Computed values

1. N,N'-dimethylacetamidine adsorbed on bare Cu(111), coverage 1.14 per nm², intact: rev-vdW-DF2 length of the shortest adsorbate-to-surface N-Cu bond 2.06 Å